DFT results

According to SOGGA, a (110)-oriented surface of L21 MnRu2Ga (8.4 Å slab) (remark: not the ground state) has a magnetization M of 0.62 μB/atom.
According to r²SCAN, NbMnRuIr (space group F-43m, No. 216) has a magnetization M of 1.23 μB/atom.
According to HISS, Fe2CoPt3 (space group P2/m) has a magnetization M of 1.67 μB/atom.
According to r2SCAN+D3(BJ), a (11-20)-oriented surface of KLiRhF6 (space group P312, No. 149) (7.8 Å slab) has a magnetization M of 0.11 μB/atom.
According to PBEsol+SOC, a (10-11)-oriented surface of Co7Pt6 (space group R-3m, No. 166) (4.0 Å slab) has a magnetization M of 1.21 μB/atom.
According to r²SCAN, a (100)-oriented surface of CrSnO4 (space group I-4m2, No. 119) (3.8 Å slab) has a magnetization M of 0.33 μB/atom.
At the HSE12s level, CrZrCN (space group R3m) (remark: not the ground state) shows a magnetization M of 0.73 μB/atom.
At the mBEEF level, NaMgCuF6 (space group P312, No. 149) shows a magnetization M of 0.22 μB/atom.
At the r²SCAN level, a (010)-oriented surface of MnNi5 (space group Cmmm, No. 65) (15.7 Å slab) shows a magnetization M of 1.19 μB/atom.
According to r²SCAN, a (100)-oriented surface of CoCrAs2 (space group Pmn2_1, No. 31) (6.9 Å slab) has a magnetization M of 0.93 μB/atom.
According to HSE, a (11-20)-oriented surface of CuPbF6 (space group R-3, No. 148) (10.8 Å slab) has a magnetization M of 0.12 μB/atom.
According to SCAN+rVV10, Ca2CoCuO4 (space group Cmmm, No. 65) (remark: doubtful: the run may have ended in a false, metastable or unconverged electronic or spin state) has a magnetization M of 0.39 μB/atom.